{"compound": "Fe in place of Ti paired with a vacancy of O at the head-to-tail 90° domain wall on (101) in tetragonal PbTiO3", "system": "charge +1, defect at (0.5, 0.5, 0.5) and (0.5, 0, 0.5) of the non-polar parent's cell, one defect per 89 Å² of wall", "method": "LDA on r²SCAN+rVV10 geometries", "remark": "not checked against measurements; the periodic cell distorts the wall's potential step; uncorrected for its images' field, which can attract the wall", "binding energy to the wall (positive if they attract) [eV]": 0.331, "size of its energy difference between the two domains [eV]": 0.020}
{"compound": "an isolated pair of neutral Mg and Ir atoms", "system": "lowest electronic state found, positive if the Ir end is positive", "method": "scalar-relativistic r²SCAN", "dipole moment (2 Å apart) [D]": -2.66, "dipole moment (2.2 Å apart) [D]": -0.73}
{"compound": "InGaZnO4 (amorphous)", "system": "O atom (neighbours Ga at 1.84 Å (which has 4 O), Zn at 2.03 Å (4 O), Ga at 2.11 Å (6 O), Zn at 2.26 Å (5 O); 2.31 Å from the defect) at interstitial H (charge 0; as H on metal; nearest metals Zn at 1.8 Å, Ga at 2.5 Å, Ga at 2.6 Å, Ga at 2.8 Å and Zn at 2.9 Å)", "method": "DFT (r2SCAN)", "remark": "a learned potential made the glass; the structure isn't a minimum in HSE06; this form is never the stable one in HSE06", "net s spin on the atom (in its PAW sphere) [electrons]": 0.004, "net p spin on the atom (in its PAW sphere) [electrons]": 0.115}
{"compound": "zero-bias MIM junction of FE Hf0.5Zr0.5O2(001) (Pca2_1) with Mo(110) on both sides", "system": "8 cation planes thick, ordered alloy, bcc Mo strained to fit the film, abrupt single-domain model, polarization counted from cubic fluorite, with 1/2 O added and 1/2 H added for each outermost cation at its top interface, at the bottom electrode", "method": "r²SCAN+rVV10", "remark": "this method missed its lab check; includes any change in the interface's bonding", "change in the electron barrier on polarization switching (pointing away from the electrode minus toward it) [eV]": 0.19, "change in the electron barrier on polarization switching (pointing away from the electrode minus toward it, scaled to a thick film) [eV]": 0.20, "effective screening length [Å]": 0.016}
{"compound": "gaseous N2", "system": "name: nitrogen", "method": "binary-encounter-Bethe (BEB) theory on Hartree-Fock orbitals with an ωB97M-V threshold", "remark": "not checked against measurements; its ionization threshold is unsure", "electron energy at the peak of the ionization cross section [eV]": 97}
{"compound": "TiN(111), with a full layer of O in the places of the next N, and H on one O in three", "system": "reaction Ru(tmm)(CO)3 → Ru(tmm)(CO)2* + CO (Ru(tmm)(CO)3 = tricarbonyl(trimethylenemethane)ruthenium) at a full inhibitor layer of trimethoxy(propyl)silane (bound by Si(nPr)(OMe)3 + H* → SiC5H13O2* + CH4O; 1.8 per nm²), less one molecule per cell,, 1.62 nm² cell, gas at 10 Pa", "method": "transition-state theory on optB88-vdW//r²SCAN+rVV10", "remark": "not checked against measurements; a spectator ligand has slipped on or left its metal; from a constrained structure, not a true saddle; other bonds change too; the top may be a constrained point on the way into the layer; with estimated vibrations", "log10 of the rate constant of the reaction from the adsorbed state in s⁻¹ (250 °C)": -6.3}
{"compound": "single Zn atom on freestanding 1H-TaS2 monolayer with one S vacancy in the top S layer", "method": "r²SCAN+rVV10 on rev-vdW-DF2 geometries", "remark": "this method missed its lab check; noisy, as this method makes the sheet falsely magnetic", "binding energy (at its deepest site, against the free atom, positive if bound) [eV]": 1.27, "energy relative to the free atom (at the transition state for passing through) [eV]": 2.29, "energy relative to an adatom on the pristine sheet (at its deepest site) [eV]": -0.35, "energy relative to an adatom on the pristine sheet (at the transition state for passing through) [eV]": 3.21}
{"compound": "bare Ru(0001)", "system": "ordered monolayer of the carboxylic acid C5H10O2 (R-COOH → RCOO* + ½ H2, R = butyl), 4.54 molecules per nm², 2 per cell", "method": "rev-vdW-DF2", "remark": "this kind of calculation missed its lab check; such changes were mostly too negative", "change in work function on coating [eV]": -1.59}